[transition-state theory on r2SCAN+rVV10] bare tungsten(110), WF6 adsorbed on a full inhibitor layer of acetic acid (bound by AcOH → C2H3O2* + ½ H2; 7.4 per nm²), less one molecule per cell,, 1.48 nm² cell (remark: not checked against measurements; the adsorbed precursor is ionized, so this holds only at about one per cell; with estimated vibrations): molecular desorption activation energy from the local Arrhenius slope at 400 °C = 0.97 eV, base-10 logarithm of the Arrhenius A factor for non-dissociative desorption in s⁻¹ at 400 °C = 15.5, common logarithm of k_des in s⁻¹ for the molecularly adsorbed species leaving intact at 250 °C = 6.1, common logarithm of k_des in s⁻¹ for the molecularly adsorbed species leaving intact at 400 °C = 8.2, common logarithm of k_des in s⁻¹ for the molecularly adsorbed species leaving intact at 550 °C = 9.5
[transition-state theory on rev-vdW-DF2//r2SCAN+rVV10] clean TiN(100) surface, H2 adsorbed on a full inhibitor layer of CF3COOH (bound by CF3COOH → C2O2F3* + ½ H2; 5.6 per nm²), 1.78 nm² cell, gas at 10 Pa (remark: r2SCAN+rVV10 missed its lab check on layers' densities and losses): base-10 logarithm of the equilibrium fractional coverage of the intact adsorbate at 250 °C, without reactions = -6.4
[HSE06-D3(BJ)//r2SCAN+rVV10] hydroxyl-covered (-111) face of monoclinic-phase HfO₂ with 2.3 singly coordinated and 2.3 bridging OH species per nm², reaction Ru(tmm)(CO)3 → RuC7H6O3* (in which the surface's O-H bond parts; Ru(tmm)(CO)3 = tricarbonyl(trimethylenemethane)ruthenium), 1.31 nm² cell (remark: r2SCAN+rVV10 missed its lab check on barriers): transition-state energy relative to the adsorbed state = 0.76 eV, apparent activation energy relative to the separated reactants = -0.17 eV
[transition-state theory on r2SCAN+rVV10] non-crystalline SiO₂ with 4.1 surface OH groups per square nanometer, reaction O-H* + Ru(EtCp)2 → O-Ru(EtCp)* + EtCpH (Ru(EtCp)2 = bis(ethylcyclopentadienyl)ruthenium) at a full inhibitor layer of (dimethylamino)dimethyl(octyl)silane (bound by SiMe2(nOct)(NMe2) + H* → SiC10H23* + C2H7N; 2.8 per nm²), less one molecule per cell,, 1.45 nm² cell, gas at 10 Pa (remark: not checked against measurements; an unconfirmed saddle; one patch of a glass that a learned potential made; the reference layer relaxed to a lower form; the separated products may be too high; the slab has a lower form; with estimated vibrations): log10 of net reaction events per site per second at 150 °C, disregarding competing reactions = -19.5, log10 of net reaction events per site per second at 250 °C, disregarding competing reactions = -16.2, log10 of net reaction events per site per second at 350 °C, disregarding competing reactions = -14.1
[rev-vdW-DF2//r2SCAN+rVV10] bare ruthenium(0001), reaction RuO4 → RuO3* + O* at a full inhibitor layer of 1-hexyne (bound by BuCCH → C6H9* + ½ H2; 6.3 per nm²), 1.57 nm² cell (remark: not checked against measurements; other bonds change too): adsorbed-product state energy with respect to the isolated reactants = 0.27 eV